Simulation summary

We ran DFT (PBEsol) on the (010) face of monoclinic Sr4BaO5 in C2/m (7.3 Å thick film) and found that its surface energy per unit area is 1.0 J m⁻².

We ran HSE06 hybrid DFT on the (100) face of orthorhombic Ni3Sr2 in Immm (8.4 Å thick film) (remark: doubtful: it includes the strain energy of another functional's geometry) and found that its surface energy per unit area is 0.8 J m⁻².

When the (10-10) face of hexagonal In3P2As in P63mc (10.9 Å thick film) is calculated with mBEEF (remark: doubtful: it includes the strain energy of another functional's geometry), the surface energy per unit area is 0.5 J m⁻².

We ran DFT (PBEsol) on the (101) face of tetragonal FeYB in P4/nmm (12.7 Å thick film) and found that its surface energy per unit area is 2.0 J m⁻².

When the (001) surface of SrMg4Ag2 in P42/mnm (11.4 Å film) is calculated with SCAN+rVV10 (remark: doubtful: it includes the strain energy of another functional's geometry), the surface energy per unit area is 0.9 J m⁻².

When the (101) surface of TlInF3 in I4/mmm (12.7 Å film) is calculated with DFT-LDA (remark: doubtful: it includes the strain energy of another functional's geometry), the surface energy per unit area is 0.6 J m⁻².

We ran BEEF-vdW on the (10-10) surface of ZrPo in P63/mmc (13.0 Å film) (remark: doubtful: it includes the strain energy of another functional's geometry) and found that its surface energy per unit area is 0.3 J m⁻².

When the (100) face of tetragonal Zn3BeS4 in I-42m (10.5 Å thick film) is calculated with HSE06 hybrid DFT, the surface energy per unit area is 1.4 J m⁻².

When the (001) surface of epsilon-Cu3Sn in Pmmn (4.8 Å film) is calculated with vdW-DF2 (remark: doubtful: it includes the strain energy of another functional's geometry), the surface energy per unit area is 0.2 J m⁻².

When the (101) face of tetragonal Zn4AgSr5 in P4/mmm (11.2 Å thick film) is calculated with HISS (remark: doubtful: it includes the strain energy of another functional's geometry), the surface energy per unit area is 0.7 J m⁻².

When the (10-10) surface of SrMg2Au4Al in R-3m (3.9 Å film) is calculated with r2SCAN meta-GGA, the surface energy per unit area is 0.9 J m⁻².

When the (10-10) face of hexagonal Nb2YB6 in P6/mmm (4.7 Å thick film) is calculated with r2SCAN meta-GGA, the surface energy per unit area is 3.9 J m⁻².

We ran MACE-MPA-0 (machine-learned potential) on the (001) face of cubic PtSbSe in P213 (9.5 Å thick film) and found that its surface energy per unit area is 0.4 J m⁻².

When the (110) face of monoclinic Ni8Co4Fe in C2/m (9.5 Å thick film) is calculated with CHGNet 0.3.0 (machine-learned potential), the surface energy per unit area is 1.9 J m⁻².

When the (110) face of tetragonal Al4Co5W in P4/mmm (7.8 Å thick film) is calculated with HSE06 hybrid DFT (remark: doubtful: it includes the strain energy of another functional's geometry), the surface energy per unit area is 2.8 J m⁻².

When the (110) face of orthorhombic W2TaHfSi2 in Fmm2 (6.5 Å thick film) is calculated with r2SCAN meta-GGA, the surface energy per unit area is 2.4 J m⁻².

We ran AM05 on the (11-20) face of hexagonal ZnLaSi in P-6m2 (4.2 Å thick film) (remark: doubtful: it includes the strain energy of another functional's geometry) and found that its surface energy per unit area is 1.4 J m⁻².

We ran HSE12s+SOC on the (110) surface of CaY2Au3 in P4/mmm (10.1 Å film) (remark: doubtful: it includes the strain energy of another functional's geometry) and found that its surface energy per unit area is 0.9 J m⁻².

We ran r²SCAN+SOC on the (110) face of cubic OsTaSb in F-43m (10.9 Å thick film) (remark: doubtful: it includes the strain energy of another functional's geometry) and found that its surface energy per unit area is 2.1 J m⁻².

We ran HSE06 hybrid DFT on the (001) face of bct elemental tin in I4/mmm (21.9 Å thick film) (remark: doubtful: it includes the strain energy of another functional's geometry) and found that its surface energy per unit area is 0.4 J m⁻². Experimentally, Sn (I41/amd) has a mean surface energy of 0.69 J/m².

We ran PET-OMat-S (machine-learned potential) on the (010) face of orthorhombic Ir5Ta in Cmmm (17.4 Å thick film) and found that its surface energy per unit area is 2.4 J m⁻².

When the (110) face of orthorhombic caesium lead triiodide (CsPbI3) in Cmcm (9.0 Å thick film) is calculated with DFT-LDA (remark: doubtful: it includes the strain energy of another functional's geometry), the surface energy per unit area is 0.2 J m⁻².

When the (110) face of tetragonal Mo4V5 in I4/mmm (12.9 Å thick film) is calculated with DFT (PBEsol), the surface energy per unit area is 3.0 J m⁻².

We ran HSE06 hybrid DFT on the (11-20) face of trigonal ZnCo2ScGe2 in P-3m1 (7.9 Å thick film) (remark: doubtful: it includes the strain energy of another functional's geometry) and found that its surface energy per unit area is 1.7 J m⁻².